## PtTi3Te6 (platinum titanium telluride) (#148)
r2SCAN meta-GGA results
Re(ε) at 633 nm: 3.7
imaginary part of the relative permittivity at 633 nm: 13

## intermetallic BaPd2Au (#166)
r2SCAN meta-GGA results
Re(ε) at 633 nm: 1.9
imaginary part of the relative permittivity at 633 nm: 20

## intermetallic Zr2Bi (#12)
r2SCAN meta-GGA results
Re(ε) at 633 nm: 7.6
imaginary part of the relative permittivity at 633 nm: 24

## Ag6ZnAl (P4/mmm)
r2SCAN meta-GGA results
Re(ε) at 633 nm: -14
imaginary part of the relative permittivity at 633 nm: 8.0

## intermetallic Zr2MnGa (#123)
r2SCAN meta-GGA results
Re(ε) at 633 nm: -3.6
imaginary part of the relative permittivity at 633 nm: 21

## BiGa2Ge (#122)
r2SCAN+rVV10 results
Re(ε) at 633 nm: 2.8
imaginary part of the relative permittivity at 633 nm: 9.1

## intermetallic MgHg2 (#139)
r2SCAN meta-GGA results
Re(ε) at 633 nm: -27
imaginary part of the relative permittivity at 633 nm: 26

## intermetallic Y6AgZn5 (#65)
r2SCAN meta-GGA results
Re(ε) at 633 nm: 0.69
imaginary part of the relative permittivity at 633 nm: 16

## intermetallic Hf2VAl (#123)
r2SCAN meta-GGA results
Re(ε) at 633 nm: 10
imaginary part of the relative permittivity at 633 nm: 23

## intermetallic SrMg3In (#11)
r2SCAN meta-GGA results
Re(ε) at 633 nm: -8.1
imaginary part of the relative permittivity at 633 nm: 26

## intermetallic Ni3In (#139)
r2SCAN meta-GGA results
Re(ε) at 633 nm: -10
imaginary part of the relative permittivity at 633 nm: 16

## intermetallic LaPdBi (#194)
r2SCAN+rVV10 results
Re(ε) at 633 nm: 4.5
imaginary part of the relative permittivity at 633 nm: 21